DFT results

compound	space group	case	functional	remark	result
CoZrP	Pnma, No. 62	conduction-band electrons	HSE06+SOC	-	thermoelectric power at 900 K and a carrier density of 1e+18 cm⁻³ -29 μV/K; thermoelectric power at 900 K and a carrier density of 1e+19 cm⁻³ -30 μV/K; thermoelectric power at 900 K and a carrier density of 1e+20 cm⁻³ -35 μV/K; thermoelectric power at 900 K and a carrier density of 1e+21 cm⁻³ -59 μV/K
LaLuO3	R-3	holes	r2SCAN+SOC	-	thermoelectric power at 900 K and a carrier density of 1e+18 cm⁻³ 817 μV/K; thermoelectric power at 900 K and a carrier density of 1e+19 cm⁻³ 619 μV/K; thermoelectric power at 900 K and a carrier density of 1e+20 cm⁻³ 420 μV/K; thermoelectric power at 900 K and a carrier density of 1e+21 cm⁻³ 221 μV/K
pyrochlore scandium digermanate	-	hole transport	HSE06+SOC	-	thermoelectric power at 900 K and a carrier density of 1e+18 cm⁻³ 861 μV/K; thermoelectric power at 900 K and a carrier density of 1e+19 cm⁻³ 662 μV/K; thermoelectric power at 900 K and a carrier density of 1e+20 cm⁻³ 464 μV/K; thermoelectric power at 900 K and a carrier density of 1e+21 cm⁻³ 265 μV/K
Pt2GeO6	C2/m, No. 12	conduction-band electrons	r2SCAN+SOC	-	thermoelectric power at 900 K and a carrier density of 1e+18 cm⁻³ -690 μV/K; thermoelectric power at 900 K and a carrier density of 1e+19 cm⁻³ -492 μV/K; thermoelectric power at 900 K and a carrier density of 1e+20 cm⁻³ -301 μV/K; thermoelectric power at 900 K and a carrier density of 1e+21 cm⁻³ -152 μV/K
GeSi3	P-4m2, No. 115	hole transport	HSE06+SOC	-	thermoelectric power at 900 K and a carrier density of 1e+18 cm⁻³ 581 μV/K; thermoelectric power at 900 K and a carrier density of 1e+19 cm⁻³ 441 μV/K; thermoelectric power at 900 K and a carrier density of 1e+20 cm⁻³ 251 μV/K; thermoelectric power at 900 K and a carrier density of 1e+21 cm⁻³ 93 μV/K
InGa2AlO6	C2/c	holes	HSE06+SOC	-	thermoelectric power at 900 K and a carrier density of 1e+18 cm⁻³ 782 μV/K; thermoelectric power at 900 K and a carrier density of 1e+19 cm⁻³ 584 μV/K; thermoelectric power at 900 K and a carrier density of 1e+20 cm⁻³ 385 μV/K; thermoelectric power at 900 K and a carrier density of 1e+21 cm⁻³ 186 μV/K
SrBaAs2	P-62m, No. 189	hole transport	r2SCAN+SOC	The undoped crystal's own electrons and holes change the coefficient by 10 μV/K or more up to 10¹⁸ per cm³ at 600 K and up to 10¹⁹ at 900 K, and the second set's often at heavier doping and lower temperature too. Those values, of which some even have their sign reversed, hang on the gap, and on giving electrons and holes the same relaxation time. r2SCAN usually makes a gap too narrow. HSE06 gives these bands a gap of 0.82 eV	thermoelectric power at 900 K and a carrier density of 1e+18 cm⁻³ -262 μV/K; thermoelectric power at 900 K and a carrier density of 1e+19 cm⁻³ 51 μV/K; thermoelectric power at 900 K and a carrier density of 1e+20 cm⁻³ 246 μV/K; thermoelectric power at 900 K and a carrier density of 1e+21 cm⁻³ 102 μV/K
hafnium(IV) sulfide (HfS2)	P21/m, No. 11	conduction-band electrons	HSE06+SOC	-	thermoelectric power at 900 K and a carrier density of 1e+18 cm⁻³ -613 μV/K; thermoelectric power at 900 K and a carrier density of 1e+19 cm⁻³ -416 μV/K; thermoelectric power at 900 K and a carrier density of 1e+20 cm⁻³ -237 μV/K; thermoelectric power at 900 K and a carrier density of 1e+21 cm⁻³ -125 μV/K
dilithium peroxide (Li2O2)	Pnma, No. 62	hole transport	HSE06+SOC	-	thermoelectric power at 900 K and a carrier density of 1e+18 cm⁻³ 810 μV/K; thermoelectric power at 900 K and a carrier density of 1e+19 cm⁻³ 612 μV/K; thermoelectric power at 900 K and a carrier density of 1e+20 cm⁻³ 414 μV/K; thermoelectric power at 900 K and a carrier density of 1e+21 cm⁻³ 223 μV/K
Ga3InN4	Cm, No. 8	conduction-band electrons	r2SCAN+SOC	-	thermoelectric power at 900 K and a carrier density of 1e+18 cm⁻³ -393 μV/K; thermoelectric power at 900 K and a carrier density of 1e+19 cm⁻³ -206 μV/K; thermoelectric power at 900 K and a carrier density of 1e+20 cm⁻³ -73 μV/K
PbTi3O7	P21/m	holes	HSE06+SOC	-	thermoelectric power at 900 K and a carrier density of 1e+18 cm⁻³ 736 μV/K; thermoelectric power at 900 K and a carrier density of 1e+19 cm⁻³ 538 μV/K; thermoelectric power at 900 K and a carrier density of 1e+20 cm⁻³ 340 μV/K; thermoelectric power at 900 K and a carrier density of 1e+21 cm⁻³ 143 μV/K
cesium octahydridotriborate (CsB3H8)	Cmcm, No. 63	conduction-band electrons	r2SCAN+SOC	-	thermoelectric power at 900 K and a carrier density of 1e+18 cm⁻³ -768 μV/K; thermoelectric power at 900 K and a carrier density of 1e+19 cm⁻³ -570 μV/K; thermoelectric power at 900 K and a carrier density of 1e+20 cm⁻³ -375 μV/K; thermoelectric power at 900 K and a carrier density of 1e+21 cm⁻³ -195 μV/K
SrCaTi2O6	Pmc21	electrons	HSE06+SOC	-	thermoelectric power at 900 K and a carrier density of 1e+18 cm⁻³ -777 μV/K; thermoelectric power at 900 K and a carrier density of 1e+19 cm⁻³ -579 μV/K; thermoelectric power at 900 K and a carrier density of 1e+20 cm⁻³ -383 μV/K; thermoelectric power at 900 K and a carrier density of 1e+21 cm⁻³ -197 μV/K
alpha-zirconium nitride iodide	Pmmn, No. 59	hole transport	HSE06+SOC	-	thermoelectric power at 900 K and a carrier density of 1e+18 cm⁻³ 651 μV/K; thermoelectric power at 900 K and a carrier density of 1e+19 cm⁻³ 455 μV/K; thermoelectric power at 900 K and a carrier density of 1e+20 cm⁻³ 275 μV/K; thermoelectric power at 900 K and a carrier density of 1e+21 cm⁻³ 153 μV/K
K2PdF4	C2/m	holes	HSE06+SOC	The holes are so heavy that they may hop rather than move in bands, which the calculation assumes	thermoelectric power at 900 K and a carrier density of 1e+18 cm⁻³ 849 μV/K; thermoelectric power at 900 K and a carrier density of 1e+19 cm⁻³ 650 μV/K; thermoelectric power at 900 K and a carrier density of 1e+20 cm⁻³ 452 μV/K; thermoelectric power at 900 K and a carrier density of 1e+21 cm⁻³ 251 μV/K
orthorhombic silicon diphosphide	Pbam, No. 55	conduction-band electrons	r2SCAN+SOC	-	thermoelectric power at 900 K and a carrier density of 1e+18 cm⁻³ -708 μV/K; thermoelectric power at 900 K and a carrier density of 1e+19 cm⁻³ -511 μV/K; thermoelectric power at 900 K and a carrier density of 1e+20 cm⁻³ -315 μV/K; thermoelectric power at 900 K and a carrier density of 1e+21 cm⁻³ -136 μV/K